An O vacancy (charge +1; the missing O was bonded to 2 In and 1 Ga; nearest metals In at 1.1 Å, In at 2.4 Å, Ga at 2.9 Å, Ga at 3.3 Å and Zn at 3.7 Å) in amorphous InGaZnO<sub>4</sub> cooled from the melt at 270 K/ps was studied in r2SCAN (remark: not checked against measurements; a learned potential made the glass; the structure isn't a minimum in HSE06; this form is never the stable one in HSE06), where its overall ESR hyperfine broadening from In, Ga and H nuclei (standard deviation σ) equals 342.7 mT, its standard deviation of the full EPR spectrum due to In, Ga and H hyperfine splittings excluding the largest-contributing nucleus equals 115.6 mT and its fractional spin participation ratio in a supercell of approximately 170 atoms equals 0.050.